First-principles data

| Formula | Symmetry | Theory | Remark | Enthalpy of mixing ΔH_mix from the I4/mcm end members InGaSe2 and InGaS2 [meV per atom] |
|---|---|---|---|---|
| In2Ga2Se3S | Fmm2, #42 | SCAN+rVV10 | doubtful: it includes the strain energy of another functional's geometry | 3.260 |